DFT results

We ran TM on a neutral aluminum antisite on the nickel site (site 2 of 4) in Ni<sub>7</sub>Al<sub>3</sub> (C2/m) (periodic cell with 30 atoms) and found that its electronic density of states near the Fermi level (within about 0.4 eV) is 0.653 states/eV per atom.
When the (1 0 0) Sr<sub>3</sub>Ga<sub>4</sub> surface (Immm) (film 10.7 angstroms in thickness) is calculated with r2SCAN meta-GGA, the mean NN distance is 2.838 angstrom, the slab thickness between the outermost nuclei is 8.878 angstrom and the shortest interatomic distance d<sub>min</sub> is 2.421 angstrom.
When the (10-10) K<sub>5</sub>CuSb<sub>2</sub> surface (R-3m) (film 5.1 angstroms in thickness) is calculated with BLYP, the IP is 0.58 eV.
We ran TM on S substituting for O (next to 1 Ir) in Ba2IrO4 (I4/mmm) (1 in 20) (remark: doubtful: it includes the strain energy of another functional's geometry) and found that its substitution energy E<sub>sub</sub> is 2.01 eV.
When ordered Hf<sub>0.5</sub>Ti<sub>0.5</sub>B<sub>2</sub> (I-4m2) is calculated with DFT (PBEsol), the G<sub>H</sub> is 257.2 GPa, the Young's modulus (Voigt–Reuss–Hill average) is 582.8 GPa, the c<sub>11</sub> is 536.6 GPa, the c<sub>12</sub> is 134.0 GPa, the c<sub>13</sub> is 97.16 GPa and the c<sub>33</sub> is 655.8 GPa.
When a (001) slab of Ba<sub>3</sub>Pd<sub>3</sub>Cu (approximately 15 Å thick, indexed in the ordered unit cell, with Zn on the outermost Pd sites) is calculated with HSE06 hybrid DFT, the work function Φ is 2.66 eV.
When Lu<sub>2</sub>NbVO<sub>8</sub> (C2) is calculated with WC (remark: doubtful: it includes the strain energy of another functional's geometry), the mixing energy relative to LuNbO<sub>4</sub> and LuVO<sub>4</sub> in the C2/c structure is 9.154 meV/atom.
We ran PBEsol+DMFT on Mg<sub>6</sub>MnFeO<sub>8</sub> (P4/mmm) and found that its long-time d-shell moment in the paramagnet (maximum over sites) is 4.803 μB and its max. d-shell μ<sub>inst</sub> is 4.822 μB.
When selenium substituting for boron in Nb<sub>3</sub>B<sub>2</sub> (P4/mbm) (site fraction 1/12) is calculated with TM, the electronic density of states near the Fermi level (within about 0.4 eV) is 0.313 states/eV per atom.
We ran HSE06 hybrid DFT on In<sub>2</sub>NAs (Pmc2<sub>1</sub>) and found that its electronic density of states near the Fermi level (within about 0.2 eV) is 0.031 states/eV per atom.
We ran DFT (PBEsol) on a neutral tellurium interstitial in Cd<sub>5</sub>HgSeTe<sub>5</sub> (P3m1) (36-atom cell, chemical potentials of the pure elements) and found that its formation energy E<sub>f</sub> is 1.16 eV.
We ran DSH on LaLuNb<sub>2</sub>O<sub>8</sub> (P2) and found that its theoretical widest gap in the density of states around E<sub>F</sub> is 6.168 eV and its theoretical energy of the lowest unoccupied state relative to the highest occupied state is 6.168 eV.
We ran r2SCAN meta-GGA on Zr<sub>2</sub>Ni<sub>4</sub>GaSb (P-3m1) and found that its electronic density of states near the Fermi level (within about 0.4 eV) is 0.504 states/eV per atom.
We ran DFT (PBEsol) on In<sub>2</sub>SiO<sub>5</sub> (P-1) and found that its formation energy per atom is -2.08 eV per atom.
We ran rVV10 on NbTe2 (P63/mmc) and found that its formation energy per atom is -0.37 eV per atom.
We ran DFT (PBEsol) on silicon substituting for manganese (next to 6 Al and 6 Mn) in γ2-Mn<sub>5</sub>Al<sub>8</sub> (R3m) (site fraction 1/10) (remark: doubtful) and found that its substitution energy E<sub>sub</sub> is 0.27 eV.